Calculated properties

Crystal & Space group & System & Theory & Remark & Result \\
\hline
reaction Rh(hfac)(CO)2(g) + 9/2 H2(g) + 3/2 O2(g) → Rh(s) + CF3CHO(g) + CO2(g) + 3 CO(g) + CH4(g) + H2O(g) + 3 HF(g) & - & hfac: hexafluoroacetylacetonate & RPBE//rev-vdW-DF2 & this method missed its lab check, putting depositions too far uphill & electronic reaction energy ΔE$_r$ -7.13 eV; ΔG at 200 °C with each gas at 1 bar -9.39 eV; ΔG at 300 °C with each gas at 1 bar -9.95 eV; ΔG at 400 °C with each gas at 1 bar -10.50 eV \\
SiO$_2$/Si(001) (model 3) & - & Si atom (bonded to 4 Si at 2.43 to 2.51 Å; 1.8 Å from the defect's centre; 3.4 Å into the Si from the interface) at a Si vacancy with added H (charge 0; spin moment 1 μB; 3.0 Å into the Si from the interface) in a stack & r2SCAN ΔSCF on HSE06 geometries & atoms' shifts narrowly missed their lab check; one small model of the interface; the mean of any spin-split line; atoms move off their sites; the frozen core made Si's shifts 12% too large in test molecules & ΔE$_B$(Si 2p) referenced to the mean E$_B$ inside the Si without the defect 0.19 eV \\
intermediate on the gas-phase ligand-exchange pathway MoF$_5$ + Al(N(CH$_3$)$_2$)3 -> Mo(N(CH$_3$)$_2$)F$_4$ + Al(N(CH$_3$)$_2$)2F & - & doublet, old and new bonds both present & r2SCAN-D4//ωB97X-D3(BJ) & not checked against measurements & ΔH(298 K) relative to separated reactants -214.9 kJ/mol \\
clean Ti(0001) surface & - & C atom (in CH3O; bonded to 3 H and O) of reacted MeOH (split into CH3O (on Ti) and H (on Ti)), coverage 0.84 × 10¹⁴ cm⁻² & RPBE ΔSCF on r2SCAN+rVV10 geometries & its lab check passed, but had no case like this; other products may be lower & C 1s core-level binding energy (CLBE, Fermi-level reference, aligned to one measured peak) 286.38 eV \\
amorphous Ga-Zn oxide (Ga:Zn = 1:2) & - & Zn atom (bonded to 4 O; 3.24 Å from the defect) at interstitial H (charge -1; as a hydroxyl; nearest metals Ga at 2.5 Å, Zn at 2.6 Å, Zn at 2.7 Å, Zn at 2.8 Å and Ga at 2.8 Å) & DFT-r2SCAN & not checked against measurements; a learned potential made the glass; metals trap two of the electrons, and in HSE06 such forms are almost never as stable as charge +1; without the cell's charged background, about 0.2 eV higher per unit of positive charge; with the core hole its sign may differ & initial-state Zn 1s core-level binding energy shift relative to the Zn average in the defect-free film -0.14 eV; Zn 1s binding energy shift without final-state effects, relative to the same atom in the absence of the defect -0.02 eV \\
θ-Al$_2$O$_3$ & - & Mg$_\text{Al}$-Si$_\text{Al}$ pair, charge +1, spin 1/2, on the Al site with 4 O at a mean 1.77 Å and the Al site with 6 O at a mean 1.93 Å, about C1 symmetry, nucleus: Al with 4 O at 1.73 to 1.83 Å, 1.83 Å from the atom with the most spin & DFT-HSE06 & HSE06, which gave the structure, may spread the hole too far & ²⁷Al quadrupolar coupling constant 10.8 MHz; asymmetry parameter of the electric-field-gradient (EFG) tensor 0.23; net spin within the atom's Voronoi cell -0.004 electrons; integrated s spin density inside the atomic PAW sphere -0.003 electrons; l = 1 component of the spin population in the atom's PAW sphere -0.005 electrons; N$_d$↑ − N$_d$↓ in the atom's PAW sphere 0.001 electrons \\
amorphous mixed oxide of indium, gallium and zinc in the atomic proportions 2:3:1 & - & In atom (bonded to 6 O; 3.57 Å from the defect) at interstitial H (charge -1; as H on metal; nearest metals Ga at 1.5 Å, Ga at 2.5 Å, Ga at 2.7 Å, In at 2.9 Å and In at 3.2 Å) & HSE06 on r2SCAN geometries & such values missed their lab check, which had only other elements; a learned potential made the glass; usually not the lowest form at this charge & indium-115 quadrupolar coupling C_Q -143 MHz \\
zinc-blende GaAs & F-43m & interstitial Rh, net spin 1 μB at charge 0 and 0 μB at charge -1 & DD-r2SCAN & other motions may carry the capture; one vibration describes it poorly; such barriers missed their lab check, and real ones can be far lower & Marcus barrier for hole capture in charge state -1 0.20 eV \\